First-principles data

C6H6F8O6 [C2/c, monoclinic]; DFT-LDA; electron band mass 3.37 m0
Pd2PtCd2O8 [C2/m, monoclinic]; DFT (r2SCAN) (remark: doubtful); electron band mass 1.15 m0